Computed values

Q: What does HSE06 on r²SCAN+rVV10 geometries give for Ce-substituted HfO2 (monoclinic, P21/c) with a Ce cation fraction of 6.25% (coherent with the (111) plane of the polar phase at -1% biaxial strain, in its own most stable orientation, one SQS supercell (Hf30Ce2O64)) (remark: not checked against measurements; the monoclinic phase is strongly distorted)?
A: The calculated band gap (counting any defect levels) is 4.19 eV.

Task: estimate the DD-PBE0 on r²SCAN+rVV10 geometries result for rutile TiO2 with 1 Al for Ti and 1 Cl for O in 8 formula units (lowest arrangement found, stress-free, space group Cm) (remark: not checked against measurements).
Answer: calculated band gap 3.48 eV

Task: estimate the r²SCAN+rVV10 result for Ti-doped tetragonal ZrO2 (P42/nmc) with 12.5% of the cation sites substituted (coherent with the (001) plane of the polar phase at -2% biaxial strain, in its own most stable orientation, one SQS supercell (Zr28Ti4O64)) (remark: not checked against measurements).
Answer: calculated band gap (counting any defect levels) 3.54 eV

Q: What does HSE06 on r²SCAN+rVV10 geometries give for antipolar orthorhombic ZrO2 (Pbca) with 3.12 cat.% Y, 3.12 cat.% Ga and charge-compensating oxygen vacancies (1.56% of O sites) (no applied stress, one SQS realization with cell contents Zr30YGaO63) (remark: not checked against measurements)?
A: The calculated band gap (counting any defect levels) is 5.31 eV.

Q: What does r²SCAN give for Ti-doped tetragonal ZrO2 (P42/nmc) with 6.25% of the cation sites substituted (coherent with the (111) plane of the polar phase at 0% biaxial strain, in its own most stable orientation, one SQS supercell (Zr30Ti2O64)) (remark: not checked against measurements; the tetragonal cell is distorted, and is tetragonal only on average)?
A: The calculated band gap (counting any defect levels) is 3.88 eV.

Q: What does HSE06 on r²SCAN+rVV10 geometries give for ZrO2:Sc (Pca2₁, 6.25% cation-site substitution, 1.56% of O sites vacant for charge balance) ((001) film, biaxial strain ε = -3%, one Zr30Sc2O63 quasirandom cell, lowest-lying unconstrained +P to −P path found, 32 f.u.)?
A: The calculated band gap (at the transition state) is 5.02 eV.

Task: estimate the r²SCAN result for tetragonal (P42/nmc) ZrO2 with Al on 6.25% of the cation sites and compensating vacancies on 1.56% of the O sites (clamped to the polar phase's (001) plane at -2% biaxial strain, in its own lowest orientation, one quasi-random Zr30Al2O63 cell) (remark: not checked against measurements).
Answer: calculated band gap (counting any defect levels) 4.38 eV

Task: estimate the HSE06 on r²SCAN+rVV10 geometries result for Lu-doped zinc-blende GaN (4.17% of cations replaced) (no applied stress, one SQS realization with cell contents Ga46Lu2N48) (remark: this method missed its lab check).
Answer: calculated band gap (counting any defect levels) 3.10 eV

Task: estimate the HSE06 on r²SCAN+rVV10 geometries result for wurtzite AlN doped with 50% Ga on the cation sites (no applied stress, one SQS realization with cell contents Al24Ga24N48) (remark: this method missed its lab check).
Answer: calculated band gap (counting any defect levels) 4.36 eV

Q: What does HSE06 on r²SCAN+rVV10 geometries give for monoclinic (P21/c) HfO2 with Y on 6.25% of the cation sites, compensating vacancies on 1.56% of the O sites and uncompensated vacancies on 3.12% of the O sites (stress-free, one quasi-random Hf30Y2O61 cell) (remark: not checked against measurements)?
A: The calculated band gap (counting any defect levels) is 1.56 eV.

Q: What does DFT-LDA give for the AbBcA BaCcB structure of bilayer α-In2Se3 with octahedral sides in and tetrahedral sides out (out-of-plane pressure of 1 GPa, stacking labeled bottom to top, anions in uppercase) (remark: not checked against measurements; a layer's own planes slip at some shifts, so it may keep its form only by symmetry)?
A: The calculated band gap is 0.39 eV.

Q: What does GGA-PBEsol give for HfO2:Mg (Pca2₁, 6.25% cation-site substitution, 3.12% of O sites vacant for charge balance) ((111) film, 0% biaxial strain, one Hf30Mg2O62 SQS) (remark: not checked against measurements)?
A: The calculated band gap (counting any defect levels) is 3.85 eV.

Task: estimate the DD-PBE0 on r²SCAN+rVV10 geometries result for cerium-alloyed rutile TiO2 containing 1 Ce in place of Ti per 8 formula units (stress-free, space group Cm) (remark: not checked against measurements; its symmetry isn't settled).
Answer: calculated band gap 3.20 eV

Task: estimate the r²SCAN+rVV10 result for P21/c-phase Hf0.5Zr0.5O2 with 12.5% of cation sites Gd, 6.25% of cation sites Ti and 3.12% of O sites vacant to compensate charge (no applied stress, one SQS realization with cell contents Hf13Zr13Gd4Ti2O62) (remark: not checked against measurements; 4f levels left out).
Answer: calculated band gap (counting any defect levels) 3.35 eV

Task: estimate the HSE06 on r²SCAN+rVV10 geometries result for wurtzite GaN doped with 8.33% Sc on the cation sites ((0001) film, +2% biaxial strain, one Ga44Sc4N48 SQS) (remark: this method missed its lab check).
Answer: calculated band gap (counting any defect levels) 3.12 eV

Task: estimate the r²SCAN+rVV10 result for few-layer WS2 (N = 6, stacking order AbA BcB AbA BcB AbA BcB) (stacking notation starts at the bottom, capitals mark anions) (remark: not checked against measurements).
Answer: calculated band gap 1.23 eV